Crystal; Functional; Remark; ΔE of reaction with adsorbates at infinite separation [eV]
the reaction Al(CH3)2* → Al(CH3)* + CH3* on Al/Ru-terminated RuAl(110); r2SCAN+rVV10//rev-vdW-DF2; "this method puts whole depositions too far uphill; the slab's lower magnetic state isn't used"; -0.26